Calculated properties

1. AuAsSe (Cm), for T = 600 K: r2SCAN+rVV10 (remark: metallic, and in good metals electrons carry most of the heat; the lattice part leaves out scattering by electrons, so may be too high) lattice thermal conductivity κ_L of an individual 100 nm crystallite along the a axis 0.63 W/(m·K), lattice thermal conductivity κ_L of an individual 100 nm crystallite along the b axis 6.9 W/(m·K), κ_L ∥ c (within one 100 nm grain) 2.7 W/(m·K)
2. InGa4Sb5 (R3m), for T = 600 K: r2SCAN+rVV10 lattice thermal conductivity κ_L of an individual 100 nm crystallite along the a axis 4.2 W/(m·K), lattice thermal conductivity κ_L of an individual 100 nm crystallite along the b axis 4.2 W/(m·K), κ_L ∥ c (within one 100 nm grain) 2.2 W/(m·K)